First-principles data

amorphous mixed oxide of indium, gallium and zinc in the atomic proportions 10:1:1, O atom (bonded to 4 In; 3.67 Å from the defect) at an O vacancy holding two H (charge 0; as two H on metals; the missing O was bonded to 4 In; nearest metals In at 2.1 Å, In at 2.2 Å, In at 2.3 Å, In at 2.3 Å and In at 3.4 Å) | r2SCAN meta-GGA (remark: such values missed their lab check; a learned potential made the glass) | ¹⁷O quadrupole coupling C_Q (eQV_zz/h): 2.59 MHz | asymmetry parameter η of the electric field gradient tensor: 0.48